| compound | case | theory | remark | result |
|---|---|---|---|---|
| reaction Ir(EtCp)(cod)* + O* → Ir(cyclo[C(CHCH3)CHCHCHCH])(cod)* + OH* on Ir(111) | cod: 1,5-cyclooctadiene | harmonic transition-state theory on optB88-vdW//rev-vdW-DF2 | the same calculation in rev-vdW-DF2 missed its lab check on barriers; an adsorbate's ring lies on the surface, and has nearly left its metal | log10 of the site-normalized backward rate constant in s⁻¹ at unit coverages, 300 °C -16.7 |
| Si2H6* → 2 SiH3* on O-precovered Ru(10-15) (8.9 O/nm²) | surface cell area 1.35 nm² | harmonic transition-state theory on rev-vdW-DF2 | this method missed its lab check on clean surfaces' barriers; the layer rearranges into a higher form than its reference, and a lower one may exist; the search may have missed a lower arrangement of the layer | log10 of the site-normalized backward rate constant in s⁻¹ at unit coverages, 300 °C -13.6; log10 γ (reaction probability per gas-phase collision with the surface, no blocking by the layer, 300 °C) 0.0 |